Task: estimate the optB88-vdW result for Re replacing Pd (Re_Pd) (site 1 of 2) in D022 Pd₃Ta (1 in 27) (remark: doubtful: it includes the strain energy of another functional's geometry).
Answer: substitution energy 1.44 eV

Task: estimate the r2SCAN result for Zn substituting for Ag (site 2 of 4) in AgVO3 in P1 (1 in 8).
Answer: substitution energy -1.12 eV

Q: What does PBEsol give for Po replacing S (Po_S) in a sheet of ordered ReS₀.₅Se₀.₅Te (1 in 6) (remark: doubtful: the cell isn't fully relaxed)?
A: The substitution energy is 1.52 eV.

Task: estimate the r2SCAN result for Hg replacing In (Hg_In) in wurtzite InAs (1 in 18) (remark: doubtful).
Answer: substitution energy 1.51 eV

Q: What does PBEsol give for Ga replacing Ta (Ga_Ta) in CoTa₂ in I4/mcm, #140 (1 in 16)?
A: The substitution energy is 0.42 eV.

Task: estimate the SCAN+rVV10 result for Sb replacing Ge (Sb_Ge) in Si₇C₅Ge₂ in Imm2, #44 (1 in 4) (remark: doubtful: it includes the strain energy of another functional's geometry).
Answer: substitution energy 1.16 eV

Task: estimate the r²SCAN+SOC result for Zr replacing Y (Zr_Y) (5-fold site) in Y₄C₅ in Pbam, #55 (1 in 16) (remark: doubtful: it includes the strain energy of another functional's geometry).
Answer: substitution energy -0.51 eV

Q: What does vdW-DF2 give for Ta replacing Mo (Ta_Mo) (site 1 of 2) in ordered NbW₀.₂₅Mo₀.₇₅ in P4/mmm, #123 (1 in 12) (remark: doubtful: it includes the strain energy of another functional's geometry)?
A: The substitution energy is 0.25 eV.

Q: What does HSE06 give for S substituting for Te (site 1 of 3) in HgZn4Te5 in I-4m2 (1 in 25)?
A: The substitution energy is -0.31 eV.

Q: What does r2SCAN give for Sb replacing As (Sb_As) in scheelite-type LaAsO₄ (1 in 10) (remark: doubtful: the cell isn't fully relaxed)?
A: The substitution energy is 0.60 eV.

Task: estimate the OFR2 result for Pb substituting for In in HfPdIn in P31m (1 in 9) (remark: doubtful: it includes the strain energy of another functional's geometry).
Answer: substitution energy 0.69 eV

Task: estimate the HSE06 result for Pb replacing Al (Pb_Al) (3-fold site) in Al₃YC₃ in P6₃/mmc, #194 (1 in 18) (remark: doubtful: it includes the strain energy of another functional's geometry).
Answer: substitution energy 4.95 eV

Task: estimate the AM05 result for W replacing Si (W_Si) in A15 Mo₃Si (1 in 8) (remark: doubtful: it includes the strain energy of another functional's geometry).
Answer: substitution energy 2.66 eV

Q: What does WC give for Pb substituting for Co in CuCoGaO4 in Imma (1 in 4) (remark: not the ground state; doubtful: it includes the strain energy of another functional's geometry)?
A: The substitution energy is 0.47 eV.

Q: What does vdW-DF give for N substituting for P (6-fold site) in WP2 in C2/m (1 in 24) (remark: doubtful: it includes the strain energy of another functional's geometry)?
A: The substitution energy is 1.22 eV.

Task: estimate the r²SCAN+D3(BJ)-ATM result for Sn substituting for In in TaRu2In in P4/mmm (1 in 8) (remark: doubtful: it includes the strain energy of another functional's geometry).
Answer: substitution energy 0.53 eV

Q: What does HSE06 give for Ge replacing In (Ge_In) in In₂Pt in Fm-3m, #225 (1 in 16)?
A: The substitution energy is 0.55 eV.

Q: What does r2SCAN give for Ge replacing Ga (Ge_Ga) in GaIr₂Ca₃ in R-3c, #167 (1 in 4)?
A: The substitution energy is -0.37 eV.

Q: What does SOGGA give for Li substituting for V in Ni3V2O8 in Cmce (1 in 4) (remark: doubtful: it includes the strain energy of another functional's geometry)?
A: The substitution energy is 5.03 eV.

Task: estimate the PBEsol result for substitutional Ga (Ga_Co) in alpha-Co in P6₃/mmc, #194 (1 in 36).
Answer: substitution energy -0.53 eV

Task: estimate the HSE06 result for Cl replacing Te (Cl_Te) in SnHgCu₂Te₄ in I-42m, #121 (1 in 16).
Answer: substitution energy 0.16 eV

Q: What does MS-B86bl give for Zr substituting for Ta in ScTaFe4 in F-43m (1 in 4) (remark: doubtful: it includes the strain energy of another functional's geometry)?
A: The substitution energy is -0.43 eV.

Q: What does PBEsol give for Nb replacing Cr (Nb_Cr) in AuCrSe₄ in P2/m, #10 (1 in 4)?
A: The substitution energy is -0.17 eV.

Q: What does r²SCAN+D4 give for Se replacing I (Se_I) in Rb₃OI in Pm-3m, #221 (1 in 8)?
A: The substitution energy is 0.91 eV.